DFT results

Q: What does HSE06 (partly with r2SCAN force constants) + T-matrix and Boltzmann transport give for a Zn-on-Ga substitution (Zn_{Ga}) in α-Ga2O3 (R-3c) (charge -1, no free-carrier scattering, 1e20 defects/cm³) (remark: the same calculation in r2SCAN missed its lab check on dopants that give free carriers; the defect's scattering is probably a little low)?
A: The mean defect scattering rate of 1.5 THz phonons is 0.14 ns⁻¹, the mean defect scattering rate of 2 THz phonons is 0.48 ns⁻¹, the mean defect scattering rate of 3 THz phonons is 4.6 ns⁻¹, the mean defect scattering rate of 4 THz phonons is 24 ns⁻¹, the mean defect scattering rate of 6 THz phonons is 26 ns⁻¹ and the mean defect scattering rate of 8 THz phonons is 58 ns⁻¹.

Task: estimate the PBEsol on r2SCAN geometries result for the T2 (I3) stacking fault on (0001) in Be (P63/mmc) (remark: not checked against measurements).
Answer: fault energy per unit area 455 mJ/m²

Task: estimate the B2GP-PLYP-D3(BJ)//ωB97X-D3(BJ) result for gaseous AlH2(nBu) (name: butyldihydridoaluminium) (remark: not checked against measurements).
Answer: adiabatic electron affinity EA_ad 0.17 eV and anion vertical detachment energy 0.85 eV

Q: What does RPBE//rev-vdW-DF2 give for Al-covered Mo(111) surface (atomic Al adlayer) (1.2 nm² cell) (remark: not checked against measurements; at best metastable in rev-vdW-DF2)?
A: The integral formation energy per adsorbate at 17.5 nm⁻², Al(s) reference is -0.66 eV.

Q: What does DFT (r2SCAN) give for the V_O+H complex in a-GaZnO with Ga:Zn = 5:1 (charge -1, with H bonded to Ga at 1.63 Å, Ga at 2.08 Å, and 2.34 Å from the nearest O) (remark: a learned potential made the glass; this method's wavenumbers just missed their lab check)?
A: The frequency of the highest harmonic H mode is 1611 1/cm and the net Bader charge of H is -0.47 e.

Q: What does rev-vdW-DF2 give for Me-amd ligand loss from AlH(Me-amd)* to give AlH* and Me-amd* on Al3Sc(111) with Al/Sc termination (Me-amd: N,N'-dimethylacetamidinate) (remark: this method missed its lab check; DFT didn't follow the whole path)?
A: The forward activation barrier from the adsorbed reactant is 0.57 eV.

Q: What does DFT (PBEsol) give for perovskite SrHfO3 with 2 La for Sr and 1 Sr vacancy in 8 formula units (lowest arrangement found, stress-free, space group Pm, pseudocubic axes a ≤ b ≤ c, single domain at 0 K and fixed strain) (remark: the same calculation in r2SCAN+rVV10 missed its lab check)?
A: The ⟨εs⟩ is 29.0, the static relative permittivity along the a axis is 29.9, the b-axis static dielectric constant is 31.5 and the c-axis static dielectric constant is 25.5.

Task: estimate the transition-state theory on r2SCAN+rVV10 result for RuO4 adsorbed on a full inhibitor layer of 1,3-dimethylimidazol-2-ylidene (bound by IMe → C5H7N2* + ½ H2; 3.4 per nm²), less one molecule per cell, on bare TiN(100) (1.78 nm² cell) (remark: not checked against measurements; its electronic state is in doubt; with estimated vibrations).
Answer: Arrhenius activation energy Ea,des for desorption of the intact molecule, T = 250 °C 7.38 eV, log₁₀ of the Arrhenius prefactor for desorption of the intact molecule, in s⁻¹, at 250 °C 17.8, 150 °C rate constant for desorption as the intact molecule, as log10(k/s⁻¹) -70.1, 250 °C rate constant for desorption as the intact molecule, as log10(k/s⁻¹) -53.3 and 350 °C rate constant for desorption as the intact molecule, as log10(k/s⁻¹) -41.9

Task: estimate the r2SCAN+rVV10 result for non-polar orthorhombic (Pbcn) HfO2 with Sr on 3.12% of the cation sites and compensating vacancies on 1.56% of the O sites (stress-free, one quasi-random Hf31SrO63 cell).
Answer: volume per cation 36.41 Å³

Task: estimate the RPBE ΔSCF on r2SCAN+rVV10 geometries result for an F atom (bonded to C; F-C 1.34 Å; one of 2 alike) of intact adsorbed hexafluoroacetylacetone (enol) on bare C54-phase TiSi2(001) (coverage 0.64 per nm²) (remark: its lab check passed, but had no case like this; the thin slab distorts; the surface is metastable, as it has a lower form).
Answer: fluorine 1s electron binding energy below the Fermi level after calibration against a single experimental peak 688.62 eV

Task: estimate the r2SCAN-D4//ωB97X-D3(BJ) result for the gas-phase dissociative ionization e⁻ + SnMe3(OAc) → SnMe2(OAc) + CH3⁺ + 2 e⁻ (remark: not checked against measurements).
Answer: thermochemical reaction threshold ΔE(0 K) 12.81 eV

Task: estimate the PBEsol (partly with r2SCAN force constants) + T-matrix and Boltzmann transport result for a Mg-on-Zr substitution (Mg_{Zr}) in monoclinic ZrO2 (P21/c) (charge -2, no free-carrier scattering, 1e20 defects/cm³, averaged over directions) (remark: the same calculation in r2SCAN missed its lab check on dopants that give free carriers; the defect's scattering is probably a little low; the host's anharmonic force constants fit less well than usual).
Answer: phonon thermal conductivity at room temperature with defect-induced force-constant changes but no mass difference 8.69 W m-1 K-1